DFT results

Crystal, Case, Theory, Remark, Result
amorphous SiO2 with 4.1×10¹⁴ OH/cm², "reaction O-[C3H9Si]* + Ru(acac)2(CO)2 → O-Ru(acac)(CO)2* + [C3H9Si]acac (Ru(acac)2(CO)2 = bis(acetylacetonato)dicarbonylruthenium) at a full inhibitor layer of (dimethylamino)trimethylsilane (bound by SiMe3(NMe2) + H* → SiC3H9* + C2H7N; 2.8 per nm²), less one molecule per cell,, 1.45 nm² surface unit cell, gas-phase pressure of 10 Pa", transition-state theory on ωB97M-V//r²SCAN+rVV10, not checked against measurements; a higher saddle may lie on the way; crowded by its periodic images; one patch of a glass that a learned potential made; the slab has a lower form; with estimated vibrations, "log₁₀ of the net reaction rate per surface site (s⁻¹) at 150 °C, side reactions ignored -27.7; log₁₀ of the net reaction rate per surface site (s⁻¹) at 250 °C, side reactions ignored -23.1; log₁₀ of the net reaction rate per surface site (s⁻¹) at 350 °C, side reactions ignored -20.0"
amorphous Si3N4 with 4.3 NH2 and 4.3 NH per nm², "reaction [C2F3O2]* + Hf(NMe2)4 → NMe2* + [C2F3O2]Hf(NMe2)3 (Hf(NMe2)4 = tetrakis(dimethylamido)hafnium) at a full inhibitor layer of CF3COOH (bound by CF3COOH + NH2* → C2O2F3* + NH3; 3.4 per nm²), 1.16 nm² cell, gas at 10 Pa", transition-state theory on HSE06-D3(BJ)//r²SCAN+rVV10, not checked against measurements; an unconfirmed saddle; its edge-sharing tetrahedra may be unusually reactive; one patch of a glass that a learned potential made; the slab has a lower form; with estimated vibrations, "log₁₀ of the net reaction rate per surface site (s⁻¹) at 150 °C, side reactions ignored -34.4; log₁₀ of the net reaction rate per surface site (s⁻¹) at 250 °C, side reactions ignored -29.0; log₁₀ of the net reaction rate per surface site (s⁻¹) at 350 °C, side reactions ignored -25.3"
bare Ru(0001), "reaction [C6H17N2Si]* + Hf(NEtMe)4 → NEtMe* + [C6H17N2Si]Hf(NEtMe)3* (Hf(NEtMe)4 = tetrakis(ethylmethylamido)hafnium) at a full inhibitor layer of bis(dimethylamino)dimethylsilane (bound by SiMe2(NMe2)2 → SiC6H17N2* + ½ H2; 1.9 per nm²), less one molecule per cell,, 1.57 nm² cell, gas at 10 Pa", transition-state theory on r²SCAN+rVV10, "not checked against measurements; from a constrained structure, not a true saddle; the final products' energy is unknown; with estimated vibrations", "log₁₀ of the net reaction rate per surface site (s⁻¹) at 150 °C, side reactions ignored -22.0; log₁₀ of the net reaction rate per surface site (s⁻¹) at 250 °C, side reactions ignored -19.1; log₁₀ of the net reaction rate per surface site (s⁻¹) at 350 °C, side reactions ignored -17.1"
TiN(100) (clean surface), "reaction Mo(PhEt)2 → C16H19Mo* + H* (by C-H scission, on the surface's metal atoms; Mo(PhEt)2 = bis(ethylbenzene)molybdenum) at a full inhibitor layer of butanethiol (bound by BuSH → C4H9S* + ½ H2; 5.6 per nm²), 1.78 nm² surface unit cell, gas-phase pressure of 10 Pa", transition-state theory on optB88-vdW//r²SCAN+rVV10, "not checked against measurements; a structure isn't fully relaxed; from a constrained structure, not a true saddle; its electronic state is in doubt; the final products' energy is unknown; the inhibitors move aside, over an unknown barrier; the reference layer relaxed to a lower form; with estimated vibrations", "log₁₀ of the net reaction rate per surface site (s⁻¹) at 150 °C, side reactions ignored -45.7; log₁₀ of the net reaction rate per surface site (s⁻¹) at 250 °C, side reactions ignored -37.3; log₁₀ of the net reaction rate per surface site (s⁻¹) at 350 °C, side reactions ignored -31.6"
bare W(110), "reaction MoO2Cl2 → MoO2Cl* + Cl* at a full inhibitor layer of butanal (bound by butanal → C4H7O* + ½ H2; 4.0 per nm²), less one molecule per cell,, 1.48 nm² cell, gas at 10 Pa", transition-state theory on rev-vdW-DF2//r²SCAN+rVV10, "not checked against measurements; an unconfirmed saddle; the product can fall back, so it assumes a further step that takes 1 s; with estimated vibrations", "log₁₀ of the net reaction rate per surface site (s⁻¹) at 250 °C, side reactions ignored -0.6; log₁₀ of the net reaction rate per surface site (s⁻¹) at 400 °C, side reactions ignored -0.5; log₁₀ of the net reaction rate per surface site (s⁻¹) at 550 °C, side reactions ignored -0.4"
amorphous Al2O3 with 7.2×10¹⁴ OH/cm², "reaction O-H* + AlMe2(OiPr) → O-AlMe(OiPr)* + CH4 (AlMe2(OiPr) = isopropoxodimethylaluminium) at a full inhibitor layer of acetylacetone (enol) (bound by Hacac + OH* → C5H7O2* + H2O; 3.6 per nm²), 1.11 nm² surface unit cell, gas-phase pressure of 10 Pa", transition-state theory on optB88-vdW//r²SCAN+rVV10, not checked against measurements; one patch of a glass that a learned potential made; the slab has a lower form; with estimated vibrations, "log₁₀ of the net reaction rate per surface site (s⁻¹) at 150 °C, side reactions ignored -6.0; log₁₀ of the net reaction rate per surface site (s⁻¹) at 250 °C, side reactions ignored -3.3; log₁₀ of the net reaction rate per surface site (s⁻¹) at 350 °C, side reactions ignored -3.4"
bare Mo(110) slab, "reaction BuPO3H2 → PC4H11O2* + O* (BuPO3H2 = butylphosphonic acid), 1.12 nm² surface unit cell, gas-phase pressure of 10 Pa", transition-state theory on r²SCAN+rVV10, this method missed its lab check on sticking probabilities; with estimated vibrations, "log₁₀ of the net reaction rate per surface site (s⁻¹) at 150 °C, side reactions ignored 3.3; log₁₀ of the net reaction rate per surface site (s⁻¹) at 250 °C, side reactions ignored 4.2; log₁₀ of the net reaction rate per surface site (s⁻¹) at 350 °C, side reactions ignored 4.3; log₁₀ of the net reaction rate per surface site (s⁻¹) at 450 °C, side reactions ignored 4.2"
amorphous HfO2 with 6.7×10¹⁴ OH/cm², "reaction O-H* + MoO2Cl2 → O-MoO2Cl* + HCl at a full inhibitor layer of (dimethylamino)trimethylsilane (bound by SiMe3(NMe2) + H* → SiC3H9* + C2H7N; 2.5 per nm²), less one molecule per cell,, 1.19 nm² surface unit cell, gas-phase pressure of 10 Pa", transition-state theory on r²SCAN+rVV10, not checked against measurements; one patch of a glass that a learned potential made; with estimated vibrations, "log₁₀ of the net reaction rate per surface site (s⁻¹) at 250 °C, side reactions ignored 4.2; log₁₀ of the net reaction rate per surface site (s⁻¹) at 400 °C, side reactions ignored 4.1; log₁₀ of the net reaction rate per surface site (s⁻¹) at 550 °C, side reactions ignored 3.6"